Computed values

An O atom (bonded to 1 In, 1 Ga and 2 Zn; 3.78 Å from the defect) at an O vacancy holding one H (charge +1; as H on metal; the missing O was bonded to 2 In, 1 Ga and 1 Zn; nearest metals Zn at 2.1 Å, Ga at 2.2 Å, In at 2.6 Å, In at 2.7 Å and Ga at 3.3 Å) in a-InGaZnO₄ (low density, 4.75 g/cc) was studied in DFT (r2SCAN) (remark: such values missed their lab check; a learned potential made the glass), where its ¹⁷O quadrupolar coupling constant C_Q equals -2.81 MHz and its asymmetry ηQ of the quadrupole coupling tensor equals 0.26.